Q: What does diffusion Monte Carlo on cohesion (with LDA's fixed nodes) give for BaMg2Sb2 [P-3m1]?
A: The diffusion Monte Carlo cohesive energy is 3.00 eV atom⁻¹.

Task: estimate the diffusion Monte Carlo on cohesion (with LDA's fixed nodes) result for MgZrN2 (magnesium zirconium nitride) [R-3m].
Answer: diffusion Monte Carlo cohesive energy 5.92 eV atom⁻¹

Q: What does diffusion Monte Carlo on cohesion (with LDA's fixed nodes) give for anti-Ruddlesden–Popper Ca4As2O?
A: The diffusion Monte Carlo cohesive energy is 4.18 eV atom⁻¹.

Q: What does diffusion Monte Carlo on cohesion (with LDA's fixed nodes) give for ScHS [P-6m2]?
A: The diffusion Monte Carlo cohesive energy is 4.60 eV atom⁻¹.

Q: What does diffusion Monte Carlo on cohesion (with LDA's fixed nodes) give for NaHF2 [R-3m]?
A: The diffusion Monte Carlo cohesive energy is 3.71 eV atom⁻¹.

Task: estimate the diffusion Monte Carlo on cohesion (with LDA's fixed nodes) result for K2NaScCl6 (potassium sodium scandium chloride) [Fm-3m].
Answer: diffusion Monte Carlo cohesive energy 3.83 eV atom⁻¹

Q: What does diffusion Monte Carlo on cohesion (with LDA's fixed nodes) give for KMgAs [P4/nmm]?
A: The diffusion Monte Carlo cohesive energy is 2.61 eV atom⁻¹.

Q: What does diffusion Monte Carlo on cohesion (with LDA's fixed nodes) give for La2Al3Br15 (lanthanum aluminum bromide) [R32]?
A: The diffusion Monte Carlo cohesive energy is 3.68 eV atom⁻¹.